DFT results

At the DFT-PBEsol level, Sn1 Ta8 [I4/mmm] shows a formation energy per atom of -0.01 eV per atom.
According to r2SCAN+rVV10, Cu4 I1 S3 [Pmn2<sub>1</sub>] has a formation energy per atom of -0.25 eV per atom.
At the DFT-r2SCAN level, Cd31 Ru1 Se32 [P1] shows a formation energy per atom of -0.64 eV per atom.
According to r2SCAN+rVV10, Mg(ClO<sub>3</sub>)<sub>2</sub>·2H<sub>2</sub>O [P2<sub>1</sub>/c] has a formation energy per atom of -0.88 eV per atom.
At the DFT-r2SCAN level, TaNb2O6 [P42/mnm] shows a formation energy per atom of -2.81 eV per atom.
At the DFT-r2SCAN level, Mo1 O2 Pb1 [C2/m] shows a formation energy per atom of -1.32 eV per atom.
At the DFT-r2SCAN level, Cl4 I1 Li5 [R-3m] shows a formation energy per atom of -1.89 eV per atom.
According to DFT-r2SCAN, silver indium tungsten oxide [P2/c] has a formation energy per atom of -1.98 eV per atom.
According to DFT-r2SCAN, Cu3SbS3 [P212121] has a formation energy per atom of -0.27 eV per atom. When Cu3SbS3 (phase not stated) is measured, the formation enthalpy is -189.3 kJ/mol, or -0.2803 eV/atom (298 K, EMF).
According to optB86b-vdW, As1 Sc1 Te1 [Pnma] has a formation energy per atom of -1.04 eV per atom.
According to DFT-r2SCAN, Hf4BN2 [Cmcm] has a formation energy per atom of -1.33 eV per atom.
According to DFT-r2SCAN, Al2 La5 [C2/c] has a formation energy per atom of -0.24 eV per atom.
According to DFT-r2SCAN, Ag5 Ba1 [P6/mmm] has a formation energy per atom of -0.16 eV per atom.
According to DFT-r2SCAN, V2Pt3 [I4/mmm] has a formation energy per atom of -0.61 eV per atom.
At the DFT-r2SCAN level, Au4 Cu15 Ga1 [P4/mmm] shows a formation energy per atom of -0.05 eV per atom.
According to r2SCANh, Cd2 Se1 Te3 Zn2 [C2] has a formation energy per atom of -0.66 eV per atom.
At the DFT-r2SCAN level, Co5 Mn1 [Cmmm] shows a formation energy per atom of 0.00 eV per atom.
According to DFT-r2SCAN, Cu7 F48 Na1 Sb8 [Fm-3m] has a formation energy per atom of -2.24 eV per atom.
According to DFT-r2SCAN, Cu2O [Pn-3m] has a formation energy per atom of -0.49 eV per atom. Experimentally, it has a formation enthalpy of -168.6 kJ/mol (cubic).
According to r2SCAN+rVV10, Ba2 F5 [R-3m] has a formation energy per atom of -3.62 eV per atom.
According to r2SCAN+rVV10, Cd2 Cu1 Ga1 Te4 [I-42m] has a formation energy per atom of -0.39 eV per atom.
At the r2SCAN+rVV10 level, Ge7 Te16 W1 [I-4] shows a formation energy per atom of 0.04 eV per atom.
At the DFT-r2SCAN level, Cl1 Cu1 O2 Sr2 [R-3m] shows a formation energy per atom of -2.38 eV per atom.
At the DFT-r2SCAN level, Mn1 Ta8 [I4/mmm] shows a formation energy per atom of 0.03 eV per atom.